gaseous SbF5, name: antimony pentafluoride
functional: binary-encounter-Bethe (BEB) theory on G0W0 levels//ωB97X-D3(BJ)
remark: not checked against measurements
total ionisation cross section σ_ion for 20 eV electrons: 0.896 Å²
total ionisation cross section σ_ion for 30 eV electrons: 3.60 Å²
total ionisation cross section σ_ion for 50 eV electrons: 6.64 Å²
total ionisation cross section σ_ion for 70 eV electrons: 7.99 Å²
total ionisation cross section σ_ion for 100 eV electrons: 8.65 Å²
total ionisation cross section σ_ion for 200 eV electrons: 8.02 Å²